| Crystal | Symmetry | System | Functional | Remark | Result | lab value |
|---|---|---|---|---|---|---|
| Ta2NbW5 | P-4m2, tetragonal | Ti at the Nb position (Ti_Nb), 1 in 4 | HSE06 hybrid DFT | - | energy of substitution 0.25 eV | - |
| Ca2Rh | I4/mcm, tetragonal | neutral Ca vacancy (V_Ca), 24-atom cell, Ca-rich | r2SCAN meta-GGA | - | formation enthalpy 2.01 eV | - |
| Nb2NiGe2 | C2/m, monoclinic | (100) face, 8.6 Å film | HSE06 hybrid DFT | doubtful: it includes the strain energy of another functional's geometry | surface energy 2.09 J m⁻² | - |
| In3Te4 | R-3m | Co substituting for In (site 1 of 2), 1 in 12 | optPBE-vdW | doubtful | energy of substitution 0.99 eV | - |
| Mg5ZnO6 | R3, rhombohedral | Ag at the Mg position (Ag_Mg) (site 3 of 3), 1 in 20 | DSH | - | calculated energy separation between the highest filled and lowest empty states 3.887 eV; M_tot per cell 1 μB; maximum local spin moment 0.488 μB | - |
| Ba2Sr2Bi2S | I4/mmm | - | HSE06 hybrid DFT | doubtful: the cell and its end members may not have kept one structure | alloy formation enthalpy from the I4/mmm parent compounds Sr4Bi2S and Ba4Bi2S -77.13 meV/atom | - |
| ZnTiN2 | I-42d | neutral Zn-on-N antisite, 40-atom cell, from the pure elements | HSE06 hybrid DFT | doubtful: it includes the strain energy of another functional's geometry | formation enthalpy 6.28 eV | - |
| Au3In2Sn | - | film, in (010) orientation,, about 8 Å thick (on the ordered crystal's own axes), with Bi for the outermost In | GGA-PBEsol | doubtful | near-Fermi-level density of states (DOS, window half-width ≈ 0.2 eV) 0.359 states/eV per atom | - |
| NbMoSn4 | I4/mcm, tetragonal | Al at the Sn position (Al_Sn), 6.25% Al | OFR2 | - | near-Fermi-level density of states (DOS, window half-width ≈ 0.4 eV) 0.606 states/eV per atom | - |
| GaAlS2Se | Cm, monoclinic | (010) face, 7.5 Å film | GGA-PBEsol | - | EA 4.04 eV | - |
| Sr3Al2Ge2 | Immm, orthorhombic | (010) face, 9.6 Å film | HISS | - | calculated bandgap 0.00 eV | - |
| Ga2BAs3 | I-4m2, tetragonal | (100) face, 3.8 Å film | HISS | - | calculated bandgap 2.12 eV | - |
| Nb2RhAl3 | P6_3/mmc, hexagonal | - | SCAN | doubtful: the average over energy may be far from the value at the Fermi level itself, and can even change the other way | near-Fermi-level density of states (DOS, window half-width ≈ 0.4 eV) 0.519 states/eV per atom | - |
| NaMgCuF6 | P312 | (11-20) surface, 5.1 Å film | PBEsol+DMFT | - | long-time d-shell moment in the paramagnet (maximum over sites) 1.799 μB; largest instantaneous d-electron local moment 1.845 μB | - |
| ZrTi2Sn2Se10 | - | neutral Sn vacancy (V_Sn) in a sheet, 30-atom cell | DFT-LDA | doubtful | WF 5.74 eV | - |
| CdO | Fm-3m, cubic | (001) face, 16.5 Å film | r2SCAN meta-GGA | - | ⟨dNN⟩ 2.358 Å; slab thickness between the outermost nuclei 14.19 Å; separation of the closest pair of atoms 2.350 Å | - |
| ordered W0.5Mo0.5 | R3, rhombohedral | neutral antisite W on the Mo sublattice (W_Mo) (14-fold site), 32-atom cell | DFT-LDA | - | near-Fermi-level density of states (DOS, window half-width ≈ 0.4 eV) 0.552 states/eV per atom | - |
| Nb3Pd2 | I4/mmm, tetragonal | (101) face, 5.5 Å film | r²SCAN+SOC | - | WF 4.26 eV | - |
| MgCdZn2Se3S | Cm, monoclinic | - | MACE-MPA-0 (machine-learned potential) | - | transverse acoustic velocity vT in polycrystalline form 2.066 km s⁻¹; elastic Debye temperature θD 235.3 K | - |
| ZrNi2Si2 | I4/mmm, tetragonal | Co at the Si position (Co_Si), 1 in 10 | r2SCAN meta-GGA | - | lattice parameter a 3.727 Å; c-axis length 9.727 Å; average bond length at the dopant site (5 nearest neighbors) 2.317 Å; volume change per atom -0.364 % | - |
| AgCu6 | Immm, orthorhombic | (010) face, 7.0 Å film | GGA-PBEsol | - | calculated bandgap 0.00 eV | - |
| rock-salt KBr | - | - | WC | - | calculated max. energy gap near EF 4.156 eV; calculated energy separation between the highest filled and lowest empty states 4.156 eV | band gap 7.5 eV (NaCl structure, approximate value) |
| HfZrSeTe3 | Cm, monoclinic | nanosheet, 2 layers | r2SCAN meta-GGA | - | near-Fermi-level density of states (DOS, window half-width ≈ 0.2 eV) 0.127 states/eV per atom | - |
| ilmenite-type ZnTiO3 | R-3 | Pb substituting for Ti, 1 in 8 | r2SCAN meta-GGA | - | lattice parameter a 5.123 Å; c-axis length 13.94 Å; average bond length at the dopant site (6 nearest neighbors) 2.171 Å; volume change per atom 2.523 % | - |